DFT results

MnCoO4 (C2/m), sheet, 2 layers by r2SCAN+D3(BJ) → highest spin magnetic moment among all atomic sites 2.677 Bohr magnetons